DFT (PBEsol) predicts that VPtTe4 in P2/m (at 8 GPa) has a magnetic moment of 0.3 μB per atom.

PBE+D3(BJ) predicts that VPtSSe3 in P3m1 has a magnetic moment of 0.2 μB per atom.

DFT (PBEsol) predicts that MnB2VO6 in R-3 (+1.12% shear strain between [11-20] and [1-100]) has a magnetic moment of 0.6 μB per atom.

DFT-LDA predicts that PdCoNi2 in P4/mmm has a magnetic moment of 0.8 μB per atom.

DFT (PBEsol) gives CdMnTe2 in Cmmm (-1% biaxial strain in the (100) plane) a magnetic moment of 0.0 μB per atom.

r2SCAN+D3(BJ)-ATM gives NbVSe4 in P21/c a magnetic moment of 0.3 μB per atom.

LAK gives FeLa2NaO6 in R-3 a magnetic moment of 0.3 μB per atom.

DFT (PBEsol) predicts that PtCo in Pm-3m has a magnetic moment of 1.2 μB per atom. Experimentally, PtCo (tetragonal, P4/mmm) has a saturation moment per atom of 1.18 μB.